compound & symmetry & case & theory & remark & result & observed \\
\hline
TiCu7Au2 & C2/m & - & r²SCAN & - & density 11.12 g/cm³; average nearest-neighbor distance 2.611 Å; unit-cell parameter a 8.360 Å; b 3.734 Å; lattice constant c 8.486 Å; conventional unit-cell parameter β 91.50 degrees & - \\
CdZn4S3Te2 & Imm2 & (010) surface, 8.1 Å film & optPBE-vdW & - & E$_{vac}$ − E$_{VBM}$ 5.10 eV & - \\
Pb$_8$S$_3$Se$_3$Te$_2$ & No. 6 & Sn-for-Pb substitution (SnPb) (site 1 of 8), substituted fraction x = 1/16 & HSE06 & - & theoretical largest energy gap near the Fermi level 0.763 eV; theoretical highest occupied to lowest unoccupied eigenvalue gap 0.763 eV & - \\
Ba$_6$RuPtPd$_8$Au$_8$ & No. 3 & - & PBEsol & - & electronic DOS in a window of about ±0.4 eV centered on the Fermi energy 0.446 states/eV per atom; formation energy referenced to the P2 phases of Ba$_3$PtPd$_4$Au$_4$ and Ba$_3$RuPd$_4$Au$_4$ -5.014 meV per atom & - \\
HfZrNiSi3 & Pm & - & r²SCAN & - & electronic DOS in a window of about ±0.4 eV centered on the Fermi energy 0.623 states/eV per atom & - \\
Y$_4$CuIn & No. 11 & - & r2SCAN+SOC & - & theoretical band-gap energy 0.00 eV & - \\
awaruite (FeNi$_3$) & - & - & LDA & doubtful: it includes the strain energy of another functional's geometry & enthalpy of mixing ΔH$_{mix}$ with respect to pure Fm-3m nickel and Fm-3m iron -108.5 meV per atom & - \\
HfSe2 & - & Te substituting for Se in a sheet, 1 in 32 & PBEsol & - & E$_{vac}$ − E$_{VBM}$ 5.40 eV & - \\
Ba$_3$Pd$_4$Zn$_4$ & No. 217 & (001) surface plane, slab thickness = 7.9 Å & LDA & doubtful: it includes the strain energy of another functional's geometry & surface energy 0.96 J/m^2 & - \\
B4 MgSe & - & - & HSE06@PBE & - & theoretical largest energy gap near the Fermi level 3.641 eV; theoretical highest occupied to lowest unoccupied eigenvalue gap 3.641 eV & MgSe (zinc blende, F-43m): band gap = 4.05 eV (300 K) \\
La$_2$I$_5$ & No. 11 & - & PBEsol & - & electronic DOS in a window of about ±0.4 eV centered on the Fermi energy 0.502 states/eV per atom & - \\
Pt2Cu2Al & R-3m & Pd substituting for Pt, 1 in 14 & r²SCAN & - & substitutional energy 0.04 eV & - \\
rock-salt HfC & No. 225 & neutral N interstitial (N$_{i}$), 54-site supercell & vdW-DF-cx & - & electronic DOS in a window of about ±0.4 eV centered on the Fermi energy 0.177 states/eV per atom & - \\
TaW3SSe7 & Cm & Te substituting for Se (site 4 of 7), 14.3% Te & HSE06+D3(BJ) & - & electronic DOS in a window of about ±0.4 eV centered on the Fermi energy 0.202 states/eV per atom & - \\
BaPdSbO6 & P312 & - & BLYP & - & electronic DOS in a window of about ±0.4 eV centered on the Fermi energy 0.637 states/eV per atom & - \\
BaTiS$_4$ & No. 15 & (001) surface plane, slab thickness = 5.6 Å & r2SCAN+D3(BJ) & - & E$_{vac}$ − E$_{CBM}$ 3.54 eV & - \\
FePt$_3$Ga & No. 15 & (001) surface plane, slab thickness = 8.7 Å & PBEsol & - & electronic DOS in a window of about ±0.2 eV centered on the Fermi energy 0.654 states/eV per atom; spin polarization near the Fermi level -29.94 %; maximum local spin moment 3.193 μ_B & - \\
BaMnS$_2$O$_8$ & No. 150 & neutral interstitial Mn (Mn$_{i}$), 36-site supercell & PBEsol & - & theoretical largest energy gap near the Fermi level 1.351 eV; theoretical highest occupied to lowest unoccupied eigenvalue gap 0.230 eV & - \\
CaCoNiGe$_2$ & No. 119 & - & r²SCAN & - & electronic DOS in a window of about ±0.4 eV centered on the Fermi energy 0.486 states/eV per atom; spin polarization near the Fermi level 6.26 %; maximum local spin moment 1.086 μ_B & - \\
YAsS & Pnma & (010) surface, 7.5 Å film & HSE06 & - & theoretical band-gap energy 0.96 eV & - \\
HfIrSb & P-42m & - & HSE06 & - & volume per atom 21.2 Å^3/atom & - \\
SrVZnF$_6$ & No. 149 & (11-20) surface plane, slab thickness = 8.1 Å & HISS & - & net spin moment 0.33 μB per atom & - \\
BeZn$_3$Se$_4$ & No. 121 & (100) surface plane, slab thickness = 5.5 Å & WC & doubtful: it includes the strain energy of another functional's geometry & surface energy 1.22 J/m^2 & - \\
MgCd$_2$SSe$_2$ & No. 156 & (11-20) surface plane, slab thickness = 3.9 Å & PET-OMat-S (machine-learned potential) & - & surface energy 0.18 J/m^2 & - \\